Calculated properties

At the HSE06 level, Ru at the Ti position in tetragonal SrTiO3 in I4/mcm, No. 140 (net magnetization 2 μB (q = +2), 3 μB (q = +1)) (remark: depends on the cell's size; may include a distortion of the host itself; such values missed their lab check) shows a relaxation energy (charge +2, from the geometry of charge +1) of 0.77 eV, a Huang Rhys factor (charge +2, from the geometry of charge +1) of 15, an effective phonon energy (charge +2, along the +2/+1 configuration coordinate) of 40 meV, a relaxation energy (charge +1, from the geometry of charge +2) of 0.84 eV, a Huang Rhys factor (charge +1, from the geometry of charge +2) of 16 and an effective phonon energy (charge +1, along the +2/+1 configuration coordinate) of 42 meV.
According to r²SCAN+rVV10, the reaction O-As(NMe2)2* + H2O → O-As(NMe2)(OH)* + HNMe2 (co-reactant's ligand exchange; following O-H* + As(NMe2)3 → O-As(NMe2)2* + HNMe2; the grafted As is bonded to one O of the surface) on (101) face of α-cristobalite (SiO2) bearing 4.9 single silanols (≡Si–OH) per square nanometre (1.63 nm² supercell) (remark: charges from the smooth valence density) has a Bader charge of the reacting As atom at the transition state of 1.60 e and a Bader charge of the reacting N atom at the transition state of -1.20 e.
According to HSE06 on r²SCAN geometries, a Ga atom (neighbours O at 1.83, 1.84 and 1.85 Å; H at 1.52 Å; nearest metal Ga at 2.97 Å; 1.52 Å from the defect) at an O vacancy with one H 3.1 Å away (charge -1; as H on metal; the missing O was bonded to 1 In, 2 Ga and 1 Zn; the metals nearest to the vacant site are Zn at 1.6 Å, In at 2.0 Å, Ga at 2.3 Å, In at 3.2 Å and Ga at 3.4 Å) in underdense amorphous InGaZnO4 of density 5.24 g/cm³ (remark: such values missed their lab check; a learned potential made the glass; it may ionize in a larger cell; metals trap two of the electrons, and in HSE06 such forms are almost never as stable as charge +1) has a quadrupole coupling C_Q of ⁷¹Ga of -22.1 MHz and a field-gradient asymmetry η of 0.56.
At the RPBE level, a near-interfacial As-centered dangling bond in Al2O3-on-In0.5Ga0.5As(110) (back-bond atoms: 2 Ga, 1 In) (1.1 Å into the In0.5Ga0.5As from interface 2, the lower (110) face of In0.5Ga0.5As against Al2O3, total charge 0, reaction: As-H → bare As + H on a nearby anion) (remark: one path at one site in one model; an end point may not be fully relaxed; the path dips below its start; not checked against measurements) shows a reaction energy (final less initial state) of 0.33 eV.
According to r²SCAN, Ga at the Cu(111)/α-quartz SiO2(0001) coincidence interface with O-terminated SiO2 (lowest-energy site, one solute atom per 0.66 nm², 4:1 surface unit cell match, twist angle 0°, SiO2 strain 2.8% and 2.8%) (remark: an idealized interface, with no sites tried inside the SiO2) has a shortest Ga-O distance from the solute of 1.79 Å, a shortest Ga-Cu distance from the solute of 2.29 Å, a Bader charge of the Ga solute of 1.21 e and a Voronoi volume of the Ga solute of 13.1 Å³.
According to HSE06 on r²SCAN geometries, a Zn atom (bonded to 5 O; to 4 O without the defect; 3.83 Å from the defect) at an O vacancy (charge +2; the missing O was bonded to 4 Zn; nearest metals Zn at 1.6 Å, Zn at 1.9 Å, Zn at 2.2 Å, Zn at 2.5 Å and Zn at 3.1 Å) in amorphous GaZnO_x (Ga/Zn = 1/5) (remark: such values missed their lab check; a learned potential made the glass; includes a lasting rearrangement of the glass; the sign means little, as η is near 1) has a quadrupole coupling C_Q of ⁶⁷Zn of -16.9 MHz.
At the DD-PBE0 on HSE06 geometries level, a defect pair of Ca at the Al position and S at the N position in wurtzite AlN in P63mc, No. 186 (charge +1, spin 1/2, about Cs symmetry, nucleus: S with 3 Al at 2.18 to 2.19 Å and 1 Ca at 2.47 Å, part of the defect, 3.52 Å from the atom with the most spin) shows a quadrupole coupling eQVzz/h of ³³S of 7.53 MHz and a net spin on the atom (in its Voronoi cell) of 0.002 electrons.
According to PBE0-D3(BJ)/SMD//B3LYP-D4, the aqueous cleavage of the Si-H bond of Si(OSiH3)2(SiH3)-H (a cluster model of silicon's native oxide) by water (helped by H3PO4) (3 further explicit waters, etchant at 1 mol/L, associative path) (remark: this method missed its lab check) has a Gibbs energy barrier at 25 °C (largest rise from the reactants or any minimum reached first) of 91.6 kJ/mol and a log10 of the Eyring rate per bond in s⁻¹ (25 °C, 1 mol/L of etchant) of -3.2.
According to r²SCAN+rVV10, the reaction 1/2 I2(g) → I(surface) on I-covered Al(100) at a coverage of 3.1 I atoms/nm², starting from the clean surface (1.27 nm² surface cell) (remark: this method missed its lab check; a rebuilt layer, which a real surface needn't reach) has a mean reaction energy (from zero up to this coverage) of -1.58 eV and a mean reaction energy (from 0.8 per nm² up to this coverage) of -1.62 eV.
According to ωB97X-D3(BJ), the gas-phase protolysis TaH2I3 + H2 → TaH3I2 + HI has a Ta-H distance (new bond in the first product) of 1.72 Å, a Ta-H Mayer bond order (new bond in the first product) of 0.95, a Hirshfeld charge on the Ta in the first product of 0.38 e, a H-I distance (new bond in the second product) of 1.61 Å and a H-I Mayer bond order (new bond in the second product) of 0.99.
According to RPBE, a 4-atom Mg cluster on bare CoSi2(111), ending in a Si-Co-Si trilayer (lowest-energy isomer identified, without surface reaction) (remark: the same calculation in r2SCAN+rVV10 missed its lab check) has a binding energy per atom against isolated adatoms (positive if bound) of -0.46 eV, an energy to detach one atom as an isolated adatom of -0.87 eV, an energy per atom relative to the bulk metal of -0.52 eV, a binding energy per atom against free atoms (positive if bound) of 1.85 eV and an energy to split into adsorbed clusters of 2 and 2 atoms of -1.10 eV.
At the HSE06 level, C at the Al position in α-Al2O3 in R-3c, No. 167 (net magnetization 1 μB (q = 0), 0 μB (q = -1)) (remark: it has rearranged away from the named sites; such barriers missed their lab check, and real ones can be far lower) shows a classical capture barrier from the configuration-coordinate curves (electron capture at charge 0) of 0.03 eV, a Marcus capture barrier (electron capture at charge 0) of 0.02 eV, a classical capture barrier from the configuration-coordinate curves (hole capture at charge -1) of 0.92 eV and a Marcus capture barrier (hole capture at charge -1) of 0.51 eV.